Computed values

| formula | space group | system | method | remark | result | expt. |
|---|---|---|---|---|---|---|
| rhombohedral ZnLaSbS | R-3m | P replacing Sb, 1 in every 8 substituted | DFT (r2SCAN) | - | ΔE_sub -0.02 eV | - |
| monoclinic PdNi3Ge4 | Cc | - | r2SCAN+rVV10 | doubtful: it includes the strain energy of another functional's geometry | ΔE_mix vs. Pnma NiGe and Pnma PdGe 27.66 meV per atom | - |
| orthorhombic In7Ag4Au | Amm2 | - | TM | - | DOS within ~0.4 eV of E_F 0.380 states/eV per atom | - |
| rhombohedral NiCaO3(11-20) | R-3c | thickness t = 8.0 Å | DFT (r2SCAN) | - | specific surface energy 1.17 J/m^2 | - |
| Ta3NbC2N2 | P-6m2 | (11-20) surface, 6.0 Å film | DFT (PBEsol) | - | E_vac − E_F 4.31 eV | - |
| rhombohedral Ni9W4(10-11) | R-3m | thickness t = 11.8 Å | DFT (r2SCAN) | - | specific surface energy 2.79 J/m^2 | - |
| Fr2LiInCl6 | Fm-3m | neutral Fr vacancy, 30-atom cell | DFT (PBEsol) | - | computed largest eigenvalue gap in the neighborhood of the Fermi level 2.808 eV; computed E_gap (HOMO-LUMO) 0.000 eV | - |
| tetragonal W3Si4(100) | I4/mmm | thickness t = 7.9 Å | BLYP | - | computed E_gap 0.00 eV | - |
| tetragonal In3CuPd12 | P4/mmm | Hg replacing In (site 1 of 2), 1 in every 6 substituted | r2SCAN+D3(BJ)-ATM+SOC | - | ΔE_sub 1.23 eV | - |
| hexagonal Ni3Mg | P63/mmc | - | DFT (r2SCAN) | - | magnetic moment per atom 0.36 Bohr magnetons per atom | - |
| tetragonal Cd2SeTe | I-42d | - | DFT (r2SCAN) | - | c33 57.52 GPa; c44 21.40 GPa; Voigt-Reuss-Hill Poisson ratio ν_VRH 0.355; polycrystalline longitudinal sound velocity 3.420 km s⁻¹; polycrystalline transverse sound velocity 1.619 km s⁻¹; elastic Debye temperature θ_D 171.0 K | - |
| Zr3Co2Cu3 | P-62m | (10-10) surface, 5.7 Å film | DFT-LDA | doubtful: it includes the strain energy of another functional's geometry | specific surface energy 2.50 J/m^2 | - |
| orthorhombic DySI | Pmmn | - | rVV10 | not the ground state | maximum atom-resolved spin moment 4.827 μB | - |
| hexagonal Ir3Mn(11-20) | P-6m2 | thickness t = 8.0 Å | DFT-LDA | doubtful | DOS within ~0.2 eV of E_F 1.154 states/eV per atom; spin polarisation near the Fermi level 11.24 %; maximum atom-resolved spin moment 3.448 μB | - |
| triclinic BiK3O4(100) | P-1 | thickness t = 12.1 Å | HISS+SOC | - | CBM depth below vacuum 2.45 eV | - |
| RuIr6Ga | P4/mmm | neutral Ru vacancy, 32-atom cell | DFT (PBEsol) | - | DOS within ~0.4 eV of E_F 0.833 states/eV per atom | - |
| chalcopyrite CGSe | I-42d | Mo replacing Ga, 1 in every 8 substituted | PBEsol+DMFT | - | largest paramagnetic-state d-shell local moment at long times 1.060 μB; largest instantaneous d-shell moment m_inst 1.821 μB | - |
| orthorhombic Bi5InLa2 | Cmmm | Ag replacing In, 1 in every 4 substituted | DFT (r2SCAN) | - | DOS within ~0.4 eV of E_F 0.577 states/eV per atom | - |
| tetragonal W2SO5 | P4mm | - | DFT (PBEsol) | - | formation energy per atom -1.79 eV/atom | - |
| monoclinic PtRu6 | C2/m | neutral C in an interstitial position, ruthenium-rich, 35 atoms/cell | BEEF-vdW | doubtful: it includes the strain energy of another functional's geometry | formation enthalpy 0.77 eV | - |
| In2S3 | R-3c | Se substituting for S, 1 in 24 | DFT (PBEsol) | - | computed largest eigenvalue gap in the neighborhood of the Fermi level 0.375 eV; computed E_gap (HOMO-LUMO) 0.375 eV | undoped In2S3 (β, I41/amd): band gap 2.1 eV (indirect) |
| monoclinic ZnNiRh4(010) | C2/m | thickness t = 7.9 Å | DFT (r2SCAN) | - | specific surface energy 2.57 J/m^2 | - |
| SiAs2 | - | neutral Si vacancy (site 1 of 2) in a sheet, 48-atom cell, As-rich | SevenNet-l3i5 (machine-learned potential) | - | formation enthalpy 1.13 eV | - |
| Hf3Rh3Ni2B | P-62m | neutral Ni-on-Hf antisite, 27-atom cell, from the pure elements | DFT (r2SCAN) | - | formation enthalpy 2.39 eV | - |
| In5PAs3Sb | Imm2 | (100) surface, 8.7 Å film | DFT (PBEsol) | - | specific surface energy 0.52 J/m^2 | - |
| orthorhombic La5Ge2Te | Fmmm | Bi replacing Ge (site 2 of 2), 1 in every 8 substituted | MACE-MPA-0 (machine-learned potential) | - | ΔE_sub 0.06 eV | - |
| hexagonal SnPd2Ca | P63/mmc | neutral vacancy on the Ca sublattice, 32-atom cell, chemical potentials of the pure elements | DFT (PBEsol) | - | formation enthalpy 3.16 eV | - |
| potassium cuprate(III) | - | slab model of the (100) surface, ~9 Å thick, outermost K replaced by Na | hybrid DFT (HSE06) | - | computed E_gap 2.38 eV | - |
| trigonal AlGaAs2 | P3m1 | Pb replacing Ga (site 1 of 3), 1 in every 12 substituted | SCAN+rVV10 | doubtful: it includes the strain energy of another functional's geometry | ΔE_sub 1.85 eV | - |
| orthorhombic MoCrC | Ima2 | - | SevenNet-l3i5 (machine-learned potential) | - | formation energy per atom 0.05 eV/atom | - |
| triclinic Ir2Nb | P-1 | - | DFT-LDA | - | DOS within ~0.4 eV of E_F 0.733 states/eV per atom | - |
| wurtzite-stannite ZnAg2SiS4(110) | - | thickness t = 10.0 Å | hybrid DFT (HSE06) | - | E_vac − E_VBM 6.24 eV | - |